DFT results

wurtzite-structure AlN containing 16.7 at.% magnesium and 8.33 at.% tantalum relative to total cations ((0001) film at +3% biaxial strain, one quasi-random Al36Mg8Ta4N48 cell) was studied in PBEsol (remark: not checked against measurements), where its static dielectric tensor component ε11 = ε22 at constant strain (3 ∥ c) equals 9.63 and its low-frequency dielectric constant for E ∥ c, clamped cell equals 12.73. Within r2SCAN, wurtzite-structure ZnO containing 4.17 at.% sodium and 4.17 at.% boron relative to total cations (stress-free, one quasi-random Zn44Na2B2O48 cell) (remark: not checked against measurements) is found to have a static dielectric tensor component ε11 = ε22 at constant strain (3 ∥ c) of 9.15 and a low-frequency dielectric constant for E ∥ c, clamped cell of 9.63. w-Al₀.₇₅Sc₀.₂₅N:Ga with Ga at 50% of cation sites (stress-free, one quasi-random Ga24Sc12Al12N48 cell) was studied in r2SCAN, where its static dielectric tensor component ε11 = ε22 at constant strain (3 ∥ c) equals 9.99 and its low-frequency dielectric constant for E ∥ c, clamped cell equals 12.25. wurtzite Zn0.67Mg0.33O with Y on 4.17% of the cation sites and compensating vacancies on 2.08% of the cation sites (stress-free, one quasi-random Zn29Mg16Y2O48 cell) was studied in LDA (remark: not checked against measurements), where its static dielectric tensor component ε11 = ε22 at constant strain (3 ∥ c) equals 7.62 and its low-frequency dielectric constant for E ∥ c, clamped cell equals 9.63. Within r2SCAN+rVV10, wurtzite GaN with Mg on 16.7% of the cation sites and Hf on 16.7% of the cation sites ((0001) film at -2% biaxial strain, one quasi-random Ga32Mg8Hf8N48 cell) (remark: not checked against measurements) is found to have a static dielectric tensor component ε11 = ε22 at constant strain (3 ∥ c) of 9.82 and a low-frequency dielectric constant for E ∥ c, clamped cell of 11.44. Within r2SCAN, w-Al₀.₈₃Sc₀.₁₇N:La with La at 4.17% of cation sites (stress-free, one quasi-random Al38Sc8La2N48 cell) is found to have a static dielectric tensor component ε11 = ε22 at constant strain (3 ∥ c) of 9.54 and a low-frequency dielectric constant for E ∥ c, clamped cell of 11.78. Within LDA, wurtzite-structure AlN containing 16.7 at.% magnesium and 16.7 at.% zirconium relative to total cations ((0001) film at +2% biaxial strain, one quasi-random Al32Mg8Zr8N48 cell) (remark: not checked against measurements) is found to have a static dielectric tensor component ε11 = ε22 at constant strain (3 ∥ c) of 10.09 and a low-frequency dielectric constant for E ∥ c, clamped cell of 15.39. Within r2SCAN+rVV10, wurtzite-structure AlN containing 8.33 at.% magnesium and 8.33 at.% hafnium relative to total cations ((0001) film at 0% biaxial strain, one quasi-random Al40Mg4Hf4N48 cell) (remark: not checked against measurements) is found to have a static dielectric tensor component ε11 = ε22 at constant strain (3 ∥ c) of 8.32 and a low-frequency dielectric constant for E ∥ c, clamped cell of 10.76. Within PBEsol, wurtzite AlN:Mg,Hf (12.5 cation% Mg, 12.5 cation% Hf, substituted only in every second basal plane) (stress-free, Al36Mg6Hf6N48 cell) is found to have a static dielectric tensor component ε11 = ε22 at constant strain (3 ∥ c) of 9.32 and a low-frequency dielectric constant for E ∥ c, clamped cell of 11.15. Within r2SCAN+rVV10, wurtzite Al0.75Sc0.25N with Gd on 16.7% of the cation sites (stress-free, one quasi-random Al28Sc12Gd8N48 cell) is found to have a static dielectric tensor component ε11 = ε22 at constant strain (3 ∥ c) of 10.56 and a low-frequency dielectric constant for E ∥ c, clamped cell of 14.29. Within PBEsol, wurtzite-structure GaN containing 16.7 at.% calcium and 16.7 at.% hafnium relative to total cations ((0001) film at +2% biaxial strain, one quasi-random Ga32Ca8Hf8N48 cell) (remark: not checked against measurements) is found to have a static dielectric tensor component ε11 = ε22 at constant strain (3 ∥ c) of 12.30 and a low-frequency dielectric constant for E ∥ c, clamped cell of 15.45. wurtzite GaN with 2.08% of the anions replaced by As (stress-free, Ga48N47As cell) was studied in r2SCAN+rVV10 (remark: not checked against measurements), where its static dielectric tensor component ε11 = ε22 at constant strain (3 ∥ c) equals 9.77 and its low-frequency dielectric constant for E ∥ c, clamped cell equals 10.83. Within r2SCAN+rVV10, wurtzite GaN with Lu on 33.3% of the cation sites ((0001) film at -3% biaxial strain, one quasi-random Ga32Lu16N48 cell) (remark: not checked against measurements) is found to have a static dielectric tensor component ε11 = ε22 at constant strain (3 ∥ c) of 10.09 and a low-frequency dielectric constant for E ∥ c, clamped cell of 11.60. Within PBEsol, wurtzite-structure Al₀.₆₇Sc₀.₃₃N containing 4.17 at.% calcium and 4.17 at.% titanium relative to total cations (stress-free, one quasi-random Al28Sc16Ti2Ca2N48 cell) is found to have a static dielectric tensor component ε11 = ε22 at constant strain (3 ∥ c) of 10.53 and a low-frequency dielectric constant for E ∥ c, clamped cell of 14.86. wurtzite-structure AlN containing 8.33 at.% indium and 8.33 at.% lanthanum relative to total cations (stress-free, one quasi-random Al40In4La4N48 cell) was studied in HSE06, where its static dielectric tensor component ε11 = ε22 at constant strain (3 ∥ c) equals 9.62 and its low-frequency dielectric constant for E ∥ c, clamped cell equals 11.26. w-GaN:Sc with Sc at 4.17% of cation sites (stress-free, one quasi-random Ga46Sc2N48 cell) was studied in r2SCAN (remark: not checked against measurements), where its static dielectric tensor component ε11 = ε22 at constant strain (3 ∥ c) equals 9.76 and its low-frequency dielectric constant for E ∥ c, clamped cell equals 10.88.